Simulation summary

r2SCAN ΔSCF on r2SCAN+rVV10 geometries predicts that a surface Mo atom (bonded to 10 Mo, and to 2 C and Mo of the adsorbate; 0.2 Å above the adsorbate-free surface's top heavy atom; one of 3 alike) beside intact adsorbed Mo(C6H6)2 on clean Mo(110) surface (0.89 nm⁻² coverage) (remark: its lab check passed, but had no case like this; partly dissociated, with a bond stretched by over 18%) has a Mo 3d5/2 core-level binding energy (CLBE, Fermi-level reference, aligned to one measured peak) of 228.01 eV, a Mo 3d5/2 binding energy shift relative to the substrate peak of 0.11 eV, a Mo 3d5/2 initial-state shift vs. the substrate line of 0.17 eV and a relaxation contribution to the Mo 3d5/2 chemical shift with respect to the substrate peak of -0.06 eV.